Calculations on orthorhombic Mn₂B₂Si (Cmmm, no. 65) with DFT-r2SCAN (remark: doubtful: it includes the strain energy of another functional's geometry) yield a ΔH_f of -0.20 eV per atom.